DFT results

Ta-Ru-Al compound TaRu2Al (P4/mmm); MACE-MPA-0 (machine-learned potential); volume: 14.8 Å³ per atom